Simulation summary

PBEsol run on Zn4MgSe3Te2 in Cm, monoclinic, +2% biaxial strain in the (001) plane finished: strain-induced change in total energy = 4.835 meV atom⁻¹, avg. in-plane stress (+ = tension) = 1.507 GPa
rVV10 run on BSeCl in Amm2, orthorhombic, +2% uniaxial strain along [010] finished: strain-induced change in total energy = 0.514 meV atom⁻¹, stress along the uniaxial loading direction (positive for tension) = 0.333 GPa
PBEsol run on tetragonal SrHfO3 in I4/mcm, +1.5% biaxial strain in the (110) plane, other dimensions held finished: strain-induced change in total energy = 7.868 meV atom⁻¹, avg. in-plane stress (+ = tension) = 5.995 GPa
PET-OMat-S (machine-learned potential) run on ZnRh2Ba2 in R-3m, rhombohedral, -1.6% biaxial strain in the (0001) plane finished: strain-induced change in total energy = 5.223 meV atom⁻¹, avg. in-plane stress (+ = tension) = -1.645 GPa
PBEsol run on Al2GaInN4 in R-3m, rhombohedral, -1% uniaxial strain along [0001] finished: strain-induced change in total energy = 1.569 meV atom⁻¹, stress along the uniaxial loading direction (positive for tension) = -5.031 GPa
MACE-MPA-0 (machine-learned potential) run on chalcopyrite CdSnP2 in I-42d, +2.25% shear strain between [001] and [100] finished: strain-induced change in total energy = 1.138 meV atom⁻¹, σ_shear = 0.619 GPa
PBEsol+U run on ZnAl2Se4 in P-42m, +1.5% uniaxial strain along [110], other dimensions held finished: strain-induced change in total energy = 1.634 meV atom⁻¹, stress along the uniaxial loading direction (positive for tension) = 1.469 GPa
r2SCAN run on Al2PBi in I-42d, tetragonal, +3% uniaxial strain along [001], other dimensions held finished: strain-induced change in total energy = 6.862 meV atom⁻¹, stress along the uniaxial loading direction (positive for tension) = 2.848 GPa
mBEEF run on wurtzite SiC, -4.5% uniaxial strain along [0001] finished: strain-induced change in total energy = 38.84 meV atom⁻¹, stress along the uniaxial loading direction (positive for tension) = -27.03 GPa
Tersoff (force field) run on α-cristobalite SiO2, +1% biaxial strain in the (110) plane finished: strain-induced change in total energy = 0.646 meV atom⁻¹, avg. in-plane stress (+ = tension) = 0.685 GPa
Vashishta (force field) run on zincblende InP, +1.2% shear strain between [110] and [001] finished: strain-induced change in total energy = 0.421 meV atom⁻¹, σ_shear = 0.445 GPa
LDA run on Ba2LaTaO6 in C2/m, -3% biaxial strain in the (001) plane finished: strain-induced change in total energy = 16.54 meV atom⁻¹, avg. in-plane stress (+ = tension) = -5.671 GPa